Computed values

Q: What does ωB97M-V/SMD//B3LYP-D4 give for aq. H2O2 oxidation of In(OH)2(H2O)-SbH2 (In-Sb bond, InSb cluster model) (3 additional explicit water molecules, 1 M etchant, stepwise oxidation) (remark: this method missed its lab check; includes the metal's uptake of water; the metal may hold too few waters)?
A: The Gibbs energy of the reactant complex relative to the separated reactants (25 °C) is -5.7 kJ/mol, the Gibbs energy of the first transition state relative to the separated reactants (In-O forms and 2 H transfers, 25 °C) is 24.8 kJ/mol, the Gibbs energy of the intermediate relative to the separated reactants (with the bond whole and a new group other than water on the metal, 25 °C) is -5.6 kJ/mol and the Gibbs energy of the product complex relative to the separated reactants (25 °C) is -291.0 kJ/mol.

Task: estimate the DLPNO-CCSD(T)/CBS//B3LYP-D4 plus ωB97M-V/SMD solvation result for the aqueous cleavage of the Si-H bond of Si(SiH3)(PH2)(OH)-H (a cluster model of silicon with phosphorus) by OH⁻ (3 further explicit waters, etchant at 1 mol/L, associative path) (remark: this method missed its lab check).
Answer: Gibbs energy of the reactant complex relative to the separated reactants (25 °C) -21.0 kJ/mol, Gibbs energy of the first transition state relative to the separated reactants (Si-O forms and H transfer, 25 °C) 40.3 kJ/mol, Gibbs energy of the first intermediate relative to the separated reactants (adduct, 25 °C) -0.6 kJ/mol, Gibbs energy of the second transition state relative to the separated reactants (Si-H breaks, 25 °C) 44.2 kJ/mol, Gibbs energy of the second intermediate relative to the separated reactants (with the bond broken and a new group on the center, 25 °C) 28.2 kJ/mol and Gibbs energy of the third transition state relative to the separated reactants (H transfer, 25 °C) 27.4 kJ/mol

Task: estimate the PBE0-D3(BJ)/SMD//B3LYP-D4 result for the aqueous cleavage of the Si-C bond of Si(OH)3-CH2OH (a cluster model of a low-k film, as made or after a plasma) by F⁻ (with 3 extra explicit water molecules and 1 M etchant, via an associative route) (remark: this method missed its lab check).
Answer: Gibbs energy of the reactant complex relative to the separated reactants (25 °C) 6.3 kJ/mol, Gibbs energy of the first transition state relative to the separated reactants (Si-F forms, 25 °C) 39.8 kJ/mol, Gibbs energy of the intermediate relative to the separated reactants (adduct, 25 °C) 26.4 kJ/mol, Gibbs energy of the second transition state relative to the separated reactants (Si-C breaks and H transfer, 25 °C) 140.5 kJ/mol and Gibbs energy of the product complex relative to the separated reactants (25 °C) -87.6 kJ/mol

Task: estimate the ωB97M-V/SMD//B3LYP-D4 result for the breaking of the In-O bond in a cluster model of In2O3, In(OH)2(H2O)-OIn(OH)2(H2O), on reaction with H3PO4 in the aqueous phase (microsolvated by 3 extra waters, 1 mol/L etchant, metal binds the entering ligand first) (remark: this method missed its lab check; includes the metal's uptake of water; the metal may hold too few waters; forms with a further bridge, which can be much lower, were left out).
Answer: Gibbs energy of the reactant complex relative to the separated reactants (25 °C) -79.6 kJ/mol, Gibbs energy of the first transition state relative to the separated reactants (In-O forms, 25 °C) -60.5 kJ/mol, Gibbs energy of the first intermediate relative to the separated reactants (with the bond whole and a new group other than water on the metal, 25 °C) -74.2 kJ/mol, Gibbs energy of the second intermediate relative to the separated reactants (with the bond whole and a new group other than water on the metal, 25 °C) -96.2 kJ/mol, Gibbs energy of the third transition state relative to the separated reactants (In-O forms, 25 °C) -84.7 kJ/mol and Gibbs energy of the third intermediate relative to the separated reactants (with the bond whole and a new group other than water on the metal, 25 °C) -102.6 kJ/mol

Task: estimate the ωB97M-V/C-PCM//B3LYP-D4 result for aqueous-phase oxidative attack of H2SO5 on the Ge–Ge bond of a GeH2(GeH3)-GeH3 cluster representing germanium (1 mol dm⁻³ preassociated etchant, 3 further water molecules treated explicitly, oxidation in one elementary step) (remark: this method missed its lab check).
Answer: Gibbs energy of the reactant complex relative to the separated reactants (25 °C) 31.5 kJ/mol and Gibbs energy of the product complex relative to the separated reactants (25 °C) -342.2 kJ/mol

Task: estimate the r²SCAN-D4/SMD//B3LYP-D4 result for the aqueous cleavage of the Ti-N bond of Ti(OH)3-NHTi(OH)3 (a cluster model of the oxidised surface of a nitride of Ti) by NH2OH (by its O) (3 further explicit waters, etchant at 1 mol/L, a path on which the metal first binds the new group) (remark: this method missed its lab check; includes the metal's uptake of water; the metal may hold too few waters; forms with a further bridge, which can be much lower, were left out).
Answer: Gibbs energy of the reactant complex relative to the separated reactants (25 °C) -26.4 kJ/mol, Gibbs energy of the first intermediate relative to the separated reactants (with the bond whole and a new group other than water on the metal, 25 °C) -16.1 kJ/mol, Gibbs energy of the second intermediate relative to the separated reactants (with the bond whole and a new group other than water on the metal, 25 °C) -46.7 kJ/mol and Gibbs energy of the product complex relative to the separated reactants (25 °C) -118.0 kJ/mol

Q: What does PBE0-D3(BJ)/SMD//B3LYP-D4 give for Ge–Ge scission by F⁻ in aqueous media (germanium modeled as the GeHF2–GeH3 cluster) (with 3 extra explicit water molecules and 1 M etchant, via an associative route) (remark: this method missed its lab check)?
A: The Gibbs energy of the reactant complex relative to the separated reactants (25 °C) is 38.4 kJ/mol, the Gibbs energy of the first intermediate relative to the separated reactants (adduct, 25 °C) is 14.1 kJ/mol, the Gibbs energy of the second transition state relative to the separated reactants (Ge-O forms, 25 °C) is 67.8 kJ/mol, the Gibbs energy of the second intermediate relative to the separated reactants (adduct, 25 °C) is 62.8 kJ/mol, the Gibbs energy of the third transition state relative to the separated reactants (Ge-Ge breaks, 25 °C) is 130.5 kJ/mol and the Gibbs energy of the third intermediate relative to the separated reactants (with the bond broken and a new group on the center, 25 °C) is 114.4 kJ/mol.

Q: What does ωB97M-V/SMD//B3LYP-D4 give for Si–O bond cleavage in Si(OH)2F-OSiH3 (a cluster model of SiO2) by aqueous F⁻ in the presence of NH4⁺ (microsolvated by 3 additional H2O, c(preassociated etchant) = 1 mol/L, associative path) (remark: this method missed its lab check)?
A: The Gibbs energy of the reactant complex relative to the separated reactants (25 °C) is 8.1 kJ/mol, the Gibbs energy of the first transition state relative to the separated reactants (Si-F forms, 25 °C) is 24.7 kJ/mol, the Gibbs energy of the intermediate relative to the separated reactants (adduct, 25 °C) is 1.1 kJ/mol, the Gibbs energy of the second transition state relative to the separated reactants (Si-O breaks, 25 °C) is 62.7 kJ/mol and the Gibbs energy of the product complex relative to the separated reactants (25 °C) is 21.0 kJ/mol.

Q: What does ωB97M-V/SMD//B3LYP-D4 give for the attack by water, facilitated by aqueous H2PO4⁻, that cleaves the Si–N linkage of a Si(NHSiH3)2F-NHSiH3 cluster representing silicon nitride (with 3 extra explicit water molecules and 1 M etchant, via an associative route) (remark: this method missed its lab check)?
A: The Gibbs energy of the reactant complex relative to the separated reactants (25 °C) is 26.4 kJ/mol, the Gibbs energy of the first transition state relative to the separated reactants (Si-O forms, 25 °C) is 42.5 kJ/mol, the Gibbs energy of the first intermediate relative to the separated reactants (adduct, 25 °C) is 37.2 kJ/mol, the Gibbs energy of the second transition state relative to the separated reactants (H transfer, 25 °C) is 45.0 kJ/mol, the Gibbs energy of the second intermediate relative to the separated reactants (adduct, 25 °C) is 40.2 kJ/mol and the Gibbs energy of the third transition state relative to the separated reactants (H transfer, 25 °C) is 47.2 kJ/mol.

Q: What does r²SCAN-D4/SMD//B3LYP-D4 give for the aqueous-phase hydrolysis of the In-N linkage by H3O⁺ in the In(OH)F(H2O)-NHIn(OH)2(H2O) cluster representing InN (explicit solvation by 3 extra waters, 1 molar etchant, hydrolytic mechanism) (remark: this method missed its lab check; includes the metal's uptake of water; the metal may hold too few waters; forms with a further bridge, which can be much lower, were left out)?
A: The Gibbs energy of the reactant complex relative to the separated reactants (25 °C) is -74.1 kJ/mol, the Gibbs energy of the transition state relative to the separated reactants (In-N breaks and 2 H transfers, 25 °C) is -3.3 kJ/mol and the Gibbs energy of the product complex relative to the separated reactants (25 °C) is -66.6 kJ/mol.

Task: estimate the r²SCAN-D4/SMD//B3LYP-D4 result for aqueous Si-Si bond oxidation with H2O2 as the oxidant in the SiH2(OH)-Si(SiH3)2GeH3 cluster used to model SiGe (3 additional explicit water molecules, 1 M etchant, stepwise oxidation) (remark: this method missed its lab check).
Answer: Gibbs energy of the reactant complex relative to the separated reactants (25 °C) 16.0 kJ/mol, Gibbs energy of the first intermediate relative to the separated reactants (adduct, 25 °C) 61.1 kJ/mol, Gibbs energy of the second intermediate relative to the separated reactants (adduct, 25 °C) 46.0 kJ/mol, Gibbs energy of the third transition state relative to the separated reactants (Si-O forms, Si-Si breaks, O-O breaks and H transfer, 25 °C) 38.5 kJ/mol and Gibbs energy of the product complex relative to the separated reactants (25 °C) -471.7 kJ/mol

Task: estimate the PBE0-D3(BJ)/SMD//B3LYP-D4 result for the aqueous cleavage of the Ge-Si bond of Ge(SiH3)F2-SiH3 (a cluster model of SiGe) by F⁻ (3 further explicit waters, etchant at 1 mol/L, associative path) (remark: this method missed its lab check).
Answer: Gibbs energy of the reactant complex relative to the separated reactants (25 °C) 28.3 kJ/mol, Gibbs energy of the first transition state relative to the separated reactants (Ge-F forms, 25 °C) 45.7 kJ/mol, Gibbs energy of the first intermediate relative to the separated reactants (adduct, 25 °C) 15.4 kJ/mol, Gibbs energy of the second transition state relative to the separated reactants (Ge-O forms, 25 °C) 71.1 kJ/mol, Gibbs energy of the second intermediate relative to the separated reactants (adduct, 25 °C) 68.0 kJ/mol and Gibbs energy of the third transition state relative to the separated reactants (Ge-Si breaks, 25 °C) 136.6 kJ/mol

Task: estimate the PBE0-D3(BJ)/SMD//B3LYP-D4 result for the aqueous cleavage of the Ge-H bond of GeH(GeH3)2-H (a cluster model of germanium) by HF2⁻ (2 further explicit waters, etchant at 1 mol/L, direct path with no adduct) (remark: this method missed its lab check).
Answer: Gibbs energy of the reactant complex relative to the separated reactants (25 °C) 29.9 kJ/mol, Gibbs energy of the transition state relative to the separated reactants (Ge-F forms, Ge-H breaks and H transfer, 25 °C) 132.2 kJ/mol and Gibbs energy of the product complex relative to the separated reactants (25 °C) 34.5 kJ/mol

Q: What does DLPNO-CCSD(T)/CBS//B3LYP-D4 plus ωB97M-V/SMD solvation give for the cleavage of the Si–O bond by aqueous OH⁻ in the Si(OSiH3)(OH)F-OSiH3 cluster model of SiO2 (with 3 extra explicit water molecules and 1 M etchant, via an associative route) (remark: this method missed its lab check)?
A: The Gibbs energy of the reactant complex relative to the separated reactants (25 °C) is -28.3 kJ/mol, the Gibbs energy of the first transition state relative to the separated reactants (Si-O forms, 25 °C) is 40.1 kJ/mol, the Gibbs energy of the intermediate relative to the separated reactants (adduct, 25 °C) is -23.8 kJ/mol, the Gibbs energy of the second transition state relative to the separated reactants (Si-O breaks, 25 °C) is 14.8 kJ/mol and the Gibbs energy of the product complex relative to the separated reactants (25 °C) is -18.7 kJ/mol.

Q: What does r²SCAN-D4/SMD//B3LYP-D4 give for the aqueous cleavage of the Si-N bond of Si(NH2)2-NH in the ring Si(NH2)2NH(SiH2NH)2 (a cluster model of silicon nitride) by acid hydrolysis with H3O⁺ (3 further explicit waters, etchant at 1 mol/L, associative path) (remark: this method missed its lab check)?
A: The Gibbs energy of the reactant complex relative to the separated reactants (25 °C) is -22.8 kJ/mol, the Gibbs energy of the first transition state relative to the separated reactants (Si-O forms, 25 °C) is 6.7 kJ/mol, the Gibbs energy of the first intermediate relative to the separated reactants (adduct, 25 °C) is -9.1 kJ/mol, the Gibbs energy of the second transition state relative to the separated reactants (2 H transfers, 25 °C) is 1.3 kJ/mol, the Gibbs energy of the second intermediate relative to the separated reactants (adduct, 25 °C) is -17.1 kJ/mol and the Gibbs energy of the third transition state relative to the separated reactants (2 H transfers, 25 °C) is 0.0 kJ/mol.

Task: estimate the ωB97M-V/SMD//B3LYP-D4 result for oxidative attack by aqueous H2O2 on the Ge–H bond of the Ge model cluster Ge(GeH3)(OH)2-H (3 extra explicit waters, c(etchant) = 1 mol/L, oxidation in one step) (remark: this method missed its lab check).
Answer: Gibbs energy of the reactant complex relative to the separated reactants (25 °C) 17.9 kJ/mol and Gibbs energy of the product complex relative to the separated reactants (25 °C) -362.9 kJ/mol

Task: estimate the PBE0-D3(BJ)/SMD//B3LYP-D4 result for the aqueous cleavage of the Al-N bond of [Al(OH)3-NH2]⁻ (a cluster model of AlN in an alkali) by HCl (3 further explicit waters, etchant at 1 mol/L, its parts already together, a path on which the metal first binds the new group) (remark: this method missed its lab check; includes the metal's uptake of water; the metal may hold too few waters).
Answer: Gibbs energy of the reactant complex relative to the separated reactants (25 °C) -110.8 kJ/mol, Gibbs energy of the first transition state relative to the separated reactants (Al-Cl forms, 25 °C) -97.8 kJ/mol, Gibbs energy of the intermediate relative to the separated reactants (with the bond whole and a new group other than water on the metal, 25 °C) -104.1 kJ/mol, Gibbs energy of the second transition state relative to the separated reactants (Al-N breaks, 25 °C) -65.5 kJ/mol and Gibbs energy of the product complex relative to the separated reactants (25 °C) -89.1 kJ/mol

Task: estimate the ωB97M-V/SMD//B3LYP-D4 result for HF attack with Si–N bond breaking at the Si(NH2)2-NH site of a Si(NH2)2NH(SiH2NH) ring cluster representing silicon nitride in aqueous medium (with 3 extra explicit water molecules and 1 M etchant, via an associative route) (remark: this method missed its lab check).
Answer: Gibbs energy of the reactant complex relative to the separated reactants (25 °C) 4.5 kJ/mol, Gibbs energy of the first transition state relative to the separated reactants (Si-F forms, 25 °C) 10.9 kJ/mol, Gibbs energy of the first intermediate relative to the separated reactants (adduct, 25 °C) -44.7 kJ/mol, Gibbs energy of the second transition state relative to the separated reactants (H transfer, 25 °C) -23.9 kJ/mol, Gibbs energy of the second intermediate relative to the separated reactants (adduct, 25 °C) -32.1 kJ/mol and Gibbs energy of the third transition state relative to the separated reactants (Si-N breaks and H transfer, 25 °C) -29.8 kJ/mol

Task: estimate the ωB97M-V/C-PCM//B3LYP-D4 result for the splitting of the Si–Si linkage in Si(SiH3)F2-SiH3 (a molecular model of silicon) by the combined action of two HF in water (microsolvated by 3 additional H2O, c(preassociated etchant) = 1 mol/L, associative path) (remark: this method missed its lab check).
Answer: Gibbs energy of the reactant complex relative to the separated reactants (25 °C) 37.2 kJ/mol, Gibbs energy of the first transition state relative to the separated reactants (Si-F forms, 25 °C) 40.5 kJ/mol, Gibbs energy of the intermediate relative to the separated reactants (adduct, 25 °C) 40.6 kJ/mol, Gibbs energy of the second transition state relative to the separated reactants (Si-Si breaks and 3 H transfers, 25 °C) 106.0 kJ/mol and Gibbs energy of the product complex relative to the separated reactants (25 °C) -103.3 kJ/mol

Task: estimate the r²SCAN-D4/SMD//B3LYP-D4 result for the reaction in water of the HF2⁻ anion with the silicon nitride model compound Si(NH2)F2-N(SiH3)2 to break the Si–N bond (with 3 extra explicit water molecules and 1 M etchant, via an associative route) (remark: this method missed its lab check).
Answer: Gibbs energy of the reactant complex relative to the separated reactants (25 °C) 25.1 kJ/mol, Gibbs energy of the first transition state relative to the separated reactants (Si-F forms, 25 °C) 28.1 kJ/mol, Gibbs energy of the first intermediate relative to the separated reactants (adduct, 25 °C) -13.9 kJ/mol, Gibbs energy of the second transition state relative to the separated reactants (2 H transfers, 25 °C) -9.4 kJ/mol, Gibbs energy of the second intermediate relative to the separated reactants (adduct, 25 °C) -37.3 kJ/mol and Gibbs energy of the third transition state relative to the separated reactants (Si-O forms, 25 °C) -14.0 kJ/mol

Task: estimate the r²SCAN-D4/SMD//B3LYP-D4 result for the NH3-aided aqueous reaction of water with the Al2O3 model cluster Al(OH)2(H2O)-OAl(OH)2(H2O) that breaks the Al–O bond (explicit solvation by 3 extra waters, 1 molar etchant, hydrolytic mechanism) (remark: this method missed its lab check; includes the metal's uptake of water; the metal may hold too few waters; forms with a further bridge, which can be much lower, were left out).
Answer: Gibbs energy of the reactant complex relative to the separated reactants (25 °C) -45.7 kJ/mol, Gibbs energy of the transition state relative to the separated reactants (Al-O breaks, 25 °C) -7.3 kJ/mol and Gibbs energy of the product complex relative to the separated reactants (25 °C) -30.0 kJ/mol

Q: What does ωB97M-V/SMD//B3LYP-D4 give for the aqueous oxidation of the Si-H bond of Si(AsH2)(SiH3)(OH)-H (a cluster model of silicon with arsenic) by HO2⁻ (3 further explicit waters, etchant at 1 mol/L, multistep oxidation) (remark: this method missed its lab check)?
A: The Gibbs energy of the reactant complex relative to the separated reactants (25 °C) is -11.4 kJ/mol, the Gibbs energy of the first transition state relative to the separated reactants (Si-O forms, 25 °C) is 17.0 kJ/mol, the Gibbs energy of the intermediate relative to the separated reactants (adduct, 25 °C) is -7.6 kJ/mol and the Gibbs energy of the product complex relative to the separated reactants (25 °C) is -452.2 kJ/mol.

Q: What does PBE0-D3(BJ)/SMD//B3LYP-D4 give for the cleavage of the Si–O bond by aqueous NH2O⁻ in the Si(OSiH3)3-OH cluster model of SiO2 (with 3 extra explicit water molecules and 1 M etchant, via an associative route) (remark: this method missed its lab check)?
A: The Gibbs energy of the reactant complex relative to the separated reactants (25 °C) is -25.0 kJ/mol, the Gibbs energy of the first transition state relative to the separated reactants (Si-O forms, 25 °C) is 34.1 kJ/mol, the Gibbs energy of the first intermediate relative to the separated reactants (adduct, 25 °C) is 2.1 kJ/mol, the Gibbs energy of the second transition state relative to the separated reactants (Si-O forms, 25 °C) is 50.3 kJ/mol, the Gibbs energy of the second intermediate relative to the separated reactants (adduct, 25 °C) is 30.5 kJ/mol and the Gibbs energy of the third transition state relative to the separated reactants (Si-O breaks and H transfer, 25 °C) is 39.2 kJ/mol.

Q: What does PBE0-D3(BJ)/SMD//B3LYP-D4 give for the aqueous cleavage of the Si-O bond of Si(OPO(OH)2)(OSiH3)2-OSiH3 (a cluster model of SiO2) by OH⁻ (with 3 extra explicit water molecules and 1 M etchant, via an associative route) (remark: this method missed its lab check)?
A: The Gibbs energy of the reactant complex relative to the separated reactants (25 °C) is -80.9 kJ/mol, the Gibbs energy of the first transition state relative to the separated reactants (Si-O forms and H transfer, 25 °C) is -47.0 kJ/mol, the Gibbs energy of the intermediate relative to the separated reactants (adduct, 25 °C) is -55.4 kJ/mol, the Gibbs energy of the second transition state relative to the separated reactants (Si-O breaks and H transfer, 25 °C) is -37.2 kJ/mol and the Gibbs energy of the product complex relative to the separated reactants (25 °C) is -83.6 kJ/mol.